DFT results

ZnGa2SnN4 (I-4) / DFT (PBEsol) / reciprocal of the direction-averaged inverse hole effective mass: 0.229 mₑ / G_VRH: 84.58 GPa / modulus of elasticity (Hill average): 217.3 GPa / second-order elastic constant C11: 234.9 GPa / second-order elastic constant C12: 138.0 GPa
β-rubidium silanide / N12 / reciprocal of the direction-averaged inverse hole effective mass: 1.033 mₑ / G_VRH: 6.23 GPa / modulus of elasticity (Hill average): 15.34 GPa / VRH Poisson's ratio: 0.231 / speed of sound (longitudinal, polycrystalline): 2.900 km/s / speed of sound (shear waves, polycrystal): 1.715 km/s
Mg2Cd4SeSTe4 (C2) / DFT (PBEsol) / reciprocal of the direction-averaged inverse hole effective mass: 0.451 mₑ / maximum phonon frequency at Γ (simulation cell): 287.4 cm-1 / energy relative to the composition-weighted average of MgCd2SeTe2 and MgCd2STe2 in their C2 forms: -0.267 meV atom⁻¹
Cu2ZnI4 (I-42m) / DFT (PBEsol) / reciprocal of the direction-averaged inverse hole effective mass: 0.531 mₑ / G_VRH: 12.87 GPa / modulus of elasticity (Hill average): 32.78 GPa / second-order elastic constant C11: 34.41 GPa / second-order elastic constant C12: 18.43 GPa
LuTaN2O (Ima2) / WC / reciprocal of the direction-averaged inverse hole effective mass: 1.422 mₑ
NaAsSe2 (R-3m) / r2SCAN meta-GGA (remark: doubtful) / reciprocal of the direction-averaged inverse hole effective mass: 0.750 mₑ
Cs2ZrBr5I (I4mm) / r2SCAN meta-GGA / reciprocal of the direction-averaged inverse hole effective mass: 0.977 mₑ
BaLuO6I (P312) / PBEsol+D3(BJ) (remark: doubtful) / reciprocal of the direction-averaged inverse hole effective mass: 5.738 mₑ
CsNaCdO2 (C2/m) / HSE06 hybrid DFT (remark: doubtful) / reciprocal of the direction-averaged inverse hole effective mass: 2.515 mₑ
BaAs2O4 (R-3m) / rMGGAC / reciprocal of the direction-averaged inverse hole effective mass: 1.007 mₑ
K2NaTa3O9 (P-3m1) / DFT (PBEsol) (remark: doubtful) / reciprocal of the direction-averaged inverse hole effective mass: 1.507 mₑ
Fr2Na3Cl5 (C2/m) / r2SCAN+D3(BJ)-ATM (remark: doubtful) / reciprocal of the direction-averaged inverse hole effective mass: 3.834 mₑ
K4PdPtH4 (Cmmm) / mBEEF (remark: doubtful) / reciprocal of the direction-averaged inverse hole effective mass: 1.030 mₑ
AgHSe (Aem2) / DFT-LDA / reciprocal of the direction-averaged inverse hole effective mass: 0.345 mₑ / G_VRH: 5.68 GPa / modulus of elasticity (Hill average): 15.64 GPa / VRH Poisson's ratio: 0.377
Ag2CuTaTe4 (P-42m) / DFT (PBEsol) / reciprocal of the direction-averaged inverse hole effective mass: 0.499 mₑ / G_VRH: 14.41 GPa / modulus of elasticity (Hill average): 36.51 GPa / second-order elastic constant C11: 49.73 GPa / second-order elastic constant C12: 12.68 GPa
ZnIn2S2Se2 (C2) / DFT-LDA / reciprocal of the direction-averaged inverse hole effective mass: 0.297 mₑ